Computed values

* amorphous InGaZnO₄, O atom (bonded to 2 In and 1 Ga; 3.03 Å from the defect) at an O vacancy (charge +2; the missing O was bonded to 2 In and 2 Ga; nearest metals Ga at 2.2 Å, In at 2.3 Å, Ga at 2.3 Å, In at 2.7 Å and Zn at 3.0 Å): r²SCAN (remark: not checked against measurements; a learned potential made the glass; includes a lasting rearrangement of the glass; without the cell's charged background, about 0.2 eV higher per unit of positive charge; with the core hole its sign may differ) initial-state ΔBE(O 1s) vs. the O mean in the defect-free film 0.48 eV, initial-state ΔBE(O 1s) vs. the same atom without the defect 0.61 eV
* (101)-oriented alpha-cristobalite SiO₂ with 4.9 Q3 Si-OH surface sites per nm², band of the C-C stretch of CH3 bonded to C (mixed with the N-C stretch of CH3 bonded to N; 2 modes per cell) at the reacting site after the step O-H* + Hf(NEtMe)4 → O-Hf(NEtMe)3* + HNEtMe, 1.6 nm² per periodic cell: r2SCAN+rVV10 (remark: not checked against measurements; the product may have lower forms) surface-normal component of the infrared intensity per cell 94 km/mol